At the r2SCAN meta-GGA level, a (10-10) slab of hexagonal Sc5Ge3 (P6_3/mcm) (outermost layer ScGe, subsurface Sc and, on the other side, outermost layer Sc, subsurface Sc and Ge) shows a γ_avg of 1.59 J m⁻² and an average isotropic surface stress (positive = tensile) of 0.8 N/m.
At the DD-RSH-CAM level, a Cd_Te center in rhombohedral MgCdTe2 (R3m) (Wyck. 3a, frac. coords. 0 0 0.88) shows a transition level ε(+2/+1) measured from the VBM of 1.44 eV, a transition level ε(+2/+1) measured down from the CBM of 1.33 eV, a transition level ε(+1/0) measured from the VBM of 1.51 eV, a transition level ε(+1/0) measured down from the CBM of 1.25 eV, a transition level ε(0/−1) measured from the VBM of 2.32 eV and a transition level ε(0/−1) measured down from the CBM of 0.45 eV.
According to RPA+ on HSE06's orbitals, Ni migration by the interstitial mechanism in ZrO2 (monoclinic, charge +2) (remark: At the highest saddle the closed shell isn't the lowest electronic state; If the spin changes on the way, to 2 unpaired electrons, the barrier in r2SCAN could be as low as 3.06 eV; If the spin changes on the way, to 2 unpaired electrons, the barrier in HSE06 could be as low as 2.79 eV; this method missed its lab check) has a migration energy within the (1 0 0) plane of 3.80 eV.
According to HSE06 hybrid DFT, the Hf_In-O_i associate in cubic In2O3 (remark: shallow levels aren't counted) has a highest thermodynamically stable charge state of 2 e and a most negative stable charge state of -1 e.